ωB97M-V/C-PCM//B3LYP-D4 run on Ge cluster model GeH(GeH₃)F-GeH₃ undergoing Ge-Ge oxidation by peroxyacetic acid in water, 3 extra explicit H2O, [etchant] = 1 M, multistep oxidation pathway (remark: this method missed its lab check) finished: Gibbs energy of the reactant complex relative to the separated reactants (25 °C) = 41.8 kJ/mol, Gibbs energy of the intermediate relative to the separated reactants (adduct, 25 °C) = 69.0 kJ/mol, Gibbs energy of the second transition state relative to the separated reactants (Ge-O forms, Ge-Ge breaks and O-O breaks, 25 °C) = 139.0 kJ/mol, Gibbs energy of the product complex relative to the separated reactants (25 °C) = -335.1 kJ/mol
RPBE ΔSCF on r²SCAN+rVV10 geometries run on bare TiN(100) surface, C atom (bonded to 3 H and Pt; one of 3 alike) of intact adsorbed Pt(MeCp)Me3, adsorbate coverage of 0.86 per nm² (remark: not checked against measurements; partly dissociated, with a bond stretched by over 18%) finished: core-level C 1s binding-energy shift (relative to C bonded to 3 H and Pt in gaseous Pt(MeCp)Me3, after adding the adsorbate-free surface's work function) = -2.67 eV
HSE06 ΔSCF on r²SCAN geometries run on a-InGaZnO₄ cooled at a rate of 270 × 10¹² K/s, Zn atom (neighbours O at 1.98, 2.05, 2.09 and 2.33 Å; H at 1.74 Å; nearest metal In at 3.10 Å; 1.74 Å from the defect) at interstitial H (charge -1; as H on metal; nearest metals Zn at 1.7 Å, In at 2.0 Å, Zn at 2.1 Å, Ga at 2.7 Å and Ga at 3.4 Å) (remark: not checked against measurements; a learned potential made the glass; usually not the lowest form at this charge; without the cell's charged background, about 0.2 eV higher per unit of positive charge) finished: core-level Zn 2p binding-energy shift (relative to its element's mean in the defect-free film) = 0.23 eV
harmonic transition-state theory on optB88-vdW//rev-vdW-DF2 run on dissociation of adsorbed CH₃CC into adsorbed CH₂CC and H on Mo(111) (remark: the same calculation in rev-vdW-DF2 missed its lab check on barriers) finished: log10 of the forward rate constant in s⁻¹ (200 °C) = 8.9, log10 of the forward rate constant in s⁻¹ (300 °C) = 9.6, log10 of the forward rate constant in s⁻¹ (400 °C) = 10.0, log10 of the backward rate constant in s⁻¹ (300 °C, per site at unit coverages) = 5.3
PBEsol on r²SCAN geometries run on Ti₃AlC(001)–amorphous HfO₂–Ti₃AlC(001) junction, model's 4 Al atoms bonded to eight Ti and one Hf in the electrode in a stack (remark: atoms' shifts narrowly missed their lab check; one small model of the interface; the stack's own moments are left out; the frozen core made Al's shifts 12% off in test molecules) finished: mean initial-state Al 2p binding-energy shift (relative to the mean line inside the electrode) = -0.27 eV, lowest initial-state Al 2p binding-energy shift (relative to the mean line inside the electrode) = -0.41 eV, highest initial-state Al 2p binding-energy shift (relative to the mean line inside the electrode) = -0.12 eV
optB86b-vdW run on R-type BN bilayer whose stacking order changes from Ab Bc to Ab Ca as one layer slides over the other, 1 GPa out-of-plane compression, bottom-to-top site notation, anions capitalized (remark: not checked against measurements; sensitive to the choice of valence shells) finished: sliding barrier = 5.70 meV per unit cell, sliding barrier per area = 1.045 meV/Å², peak interlayer shear stress = 358 MPa
RPBE//r²SCAN+rVV10 run on uncovered W(110) surface, reaction Hf(NMe2)4 → Hf(NMe2)3* + NMe2* (dissociative adsorption), A = 1.13 nm² per surface cell (remark: r2SCAN+rVV10 missed its lab check on barriers) finished: activation barrier (from the adsorbed state) = 0.44 eV, transition-state energy (relative to the separated reactants) = 0.24 eV, reverse barrier = 0.05 eV
PBEsol on HSE06 geometries run on α-quartz SiO₂, zinc-for-silicon substitution, charge -1, spin 1/2, about C2 symmetry, nucleus: Si with 4 O at 1.59 to 1.63 Å, 1.59 Å from the atom with the most spin, mean of 2 alike (remark: the isotropic part lacks core polarization) finished: isotropic ²⁹Si hyperfine coupling a = 6.36 MHz, axial ²⁹Si hyperfine coupling b (A∥ = a + 2b) = -0.66 MHz
HSE06 on r²SCAN geometries run on ZnO (P63mc) with Nb on 6.25% of the Zn sites (2.6×10²¹ cm⁻³), periodic array of neutral dopants, at the undoped r2SCAN lattice, no spin-orbit coupling (remark: not checked against measurements) finished: share of the conduction band edge on Nb = 2.1 %, spin splitting of the conduction band edge (minority minus majority) = 0.206 eV
RPBE run on Rh (space group Fm-3m), Sn migration by the vacancy mechanism, path: the lowest for long-range travel, on Rh's site, paired with a vacancy of Rh (remark: the same calculation in PBEsol missed its lab check) finished: migration volume (positive if pressure raises the barrier) = 3.2 Å³, slope of the migration barrier with tensile biaxial strain in the (111) plane (minimum over orientations) = -86 meV/%, slope of the migration barrier with tensile biaxial strain in the (111) plane (maximum over orientations) = -56 meV/%, slope of the migration barrier with tensile strain under uniaxial stress along [100] (minimum over orientations) = -124 meV/%, slope of the migration barrier with tensile strain under uniaxial stress along [100] (maximum over orientations) = 47 meV/%
PBEsol ΔSCF on r²SCAN+rVV10 geometries run on (0001) face of AlN with three quarters of its outermost aluminum atoms bound to OH and the remainder to H₂O, surface O atom (bonded to 2 H and Al; donating 2 H bonds to O; level with the surface's top heavy atom; one of 3 alike) (remark: its lab check passed, but had no case like this; the slab has an unscreened polarization field; the surface is metastable, as it has a lower form) finished: core-level O 1s binding energy (from the vacuum level, calibrated to one measured line) = 538.30 eV
PBE0-D3(BJ) on r²SCAN+rVV10 geometries run on a-SiOC (9 at.% C, H-free, Si₄₂C₁₀O₆₄ supercell), reaction Si-O + H2O → Si-OH + H-O of one molecule with one Si-O bond, representative scissile bond of 1.63 Å, attacked Si center 4-fold coordinated by O, departing O 2-fold by Si with a bond angle of 134° (remark: the same calculation in r2SCAN+rVV10 missed its lab check on reaction energies; the glass is a bond-switching model; the attacked bond doesn't fully break) finished: reaction energy (from the free gas and the empty glass, negative if favourable) = 0.65 eV
r²SCAN on r²SCAN+rVV10 geometries run on hydrogenated amorphous silicon carbonitride (SiCN:H) with 39% H (modelled as Si36N22C28H54), reaction Si-N + CH3OH → Si-OCH3 + H-N of one molecule with one Si-N bond, at one 1.76 Å bond picked as typical, with the attacked Si bonded to 4 N, and the leaving N to 1 H and 2 Si at angles of 112° and 113° to the bond (remark: the same calculation in r2SCAN+rVV10 missed its lab check on reaction energies; the glass is a bond-switching model; other bonds change too) finished: reaction energy (from the free gas and the empty glass, negative if favourable) = 1.39 eV
ωB97M-V/SMD//B3LYP-D4 run on aqueous reaction H2O + H8O12Si4 (SMILES O[Si]1(O)O[Si](O)(O)O[Si](O)(O)O[Si](O)(O)O1) → Si(OH)3(OSi(OH)2(OSi(OH)2(OSi(OH)3))), undissociated species, c = 1 mol/L, pure H2O as implicit solvent only (remark: checked against only a few measurements) finished: Gibbs energy of reaction at 25 °C = 18.2 kJ/mol, electronic energy of reaction = -14.0 kJ/mol
B3LYP-D4/C-PCM with 12 explicit outer waters run on [Cu(C₂HO₄)(H₂O)₂] in aqueous solution, roughly seesaw, singlet, ligand bound by 2 carboxyl O, protonated at carboxyl O; ligand, in any protonation state: oxalate finished: mean bond length from Cu to the ligand's carboxyl O = 2.264 Å, mean bond length from Cu to water = 2.113 Å, number of hydrogen bonds donated to the outer waters = 4, number of hydrogen bonds accepted from the outer waters = 4
ωB97M(2)//PBE0-D3(BJ) run on gas-phase reaction ZrCl3(iPr-amd) → ZrCl3 + iPr-amd, iPr-amd: N,N'-diisopropylacetamidinato (remark: not checked against measurements) finished: bond dissociation enthalpy at 298 K = 472.8 kJ/mol
LDA run on wurtzite ZnO:Sc with 4.17% cation-site substitution and 2.08% of cation sites vacant for charge compensation, zero stress, single Zn₄₅Sc₂O₄₈ SQS, homogeneous polarization switching via the nonpolar h-BN-like phase finished: spontaneous polarization (half the charge switched along c) = 84.8 μC/cm²
a collision-limit estimate on r²SCAN-D4//PBE0-D3(BJ) run on gas-phase reaction SnMe(OMe)3 → SnMe(OMe)2 + OMe (remark: not checked against measurements) finished: log10 of an upper bound on the high-pressure rate constant in s⁻¹ (200 °C) = -12.2, log10 of an upper bound on the high-pressure rate constant in s⁻¹ (300 °C) = -6.6, log10 of an upper bound on the high-pressure rate constant in s⁻¹ (400 °C) = -2.7
PBEsol on HSE06 geometries run on β-Si3N4 (space group P63/m), vacancy of N next to interstitial H, charge -3, spin 1/2, on the N site with 3 Si at a mean 1.74 Å, about Cs symmetry, nucleus: N with 3 Si at 1.68 to 2.06 Å, 2.06 Å from the atom with the most spin finished: isotropic ¹⁴N hyperfine coupling a = 37.1 MHz, axial ¹⁴N hyperfine coupling b (A∥ = a + 2b) = 1.78 MHz, quadrupole coupling eQVzz/h of ¹⁴N = -2.05 MHz, net spin on the atom (in its Voronoi cell) = 0.053 electrons
ωB97M-V//ωB97X-D3(BJ) run on gaseous Ti(NH2)2⁻, doublet, anion of: diamidotitanium finished: electronic energy of the quartet relative to the doublet = 0.49 eV
HSE06 run on zinc blende SiGe, vacancy-hydrogen pair (v(Si)–Hᵢ), an ordered alloy, charge -2, spin 1/2, about Cs symmetry, nucleus: Ge with 4 Si at 2.41 to 2.43 Å, 4.17 Å from the atom with the most spin, mean of 2 alike (remark: the isotropic part lacks core polarization) finished: principal ⁷³Ge hyperfine value (smallest in size) = -9.49 MHz, principal ⁷³Ge hyperfine value (middle in size) = -9.83 MHz, principal ⁷³Ge hyperfine value (largest in size) = -15.0 MHz
spin-polarized r²SCAN+rVV10 on geometries relaxed without spin run on short-circuited TaN(111)/Pca2_1-Hf₀.₅Zr₀.₅O₂(001)/TaN(111) heterostructure with each electrode terminated by its Ta plane, 6 cation layers, ordered alloy, rock-salt TaN strained to match the film, abrupt interfaces, single domain, polarization referenced to cubic fluorite (remark: the same calculation in r2SCAN+rVV10 missed its lab check; the film is so thin that its interfaces distort its middle; an electrode reconstructed; includes any change in the interface's bonding) finished: change in the electron barrier on polarization switching (pointing away from the electrode minus toward it) = -0.56 eV
a collision-limit estimate on PBE0-D3(BJ) run on gas-phase reaction Al(NMe2)2(OH) → Al(NMe2)2 + OH (remark: not checked against measurements) finished: log10 of an upper bound on the high-pressure rate constant in s⁻¹ (200 °C) = -39.0, log10 of an upper bound on the high-pressure rate constant in s⁻¹ (300 °C) = -29.1, log10 of an upper bound on the high-pressure rate constant in s⁻¹ (400 °C) = -22.2
r2SCAN run on amorphous indium-gallium oxide (3:1 In:Ga), O atom (bonded to 2 In and 1 Ga; 2.67 Å from the defect) at interstitial H (charge +1; as a hydroxyl; nearest metals In at 2.7 Å, In at 2.8 Å, In at 2.8 Å, In at 3.0 Å and In at 3.0 Å) (remark: such values missed their lab check; a learned potential made the glass; includes a lasting rearrangement of the glass) finished: quadrupole coupling C_Q of ¹⁷O = 4.81 MHz, field-gradient asymmetry η = 0.56